Formula  Space group  System  Functional  Result
cubic perovskite FeO3Sr  Pm-3m, No. 221  lanthanum-on-strontium substitution, 25% La-doped  GGA-PBE  density of electronic states g(E) within roughly 0.4 eV on either side of the Fermi level 0.296 states/eV per atom; electron spin polarization in an energy window around EF -42.88 %; net spin magnetisation per cell 13.42 μ_B; maximum local spin moment 2.811 μ_B
Zr2Rh intermetallic  I4/mcm, No. 140  gold-on-rhodium substitution, 1/8 substitution  GGA-PBEsol  density of electronic states g(E) within roughly 0.4 eV on either side of the Fermi level 1.221 states/eV per atom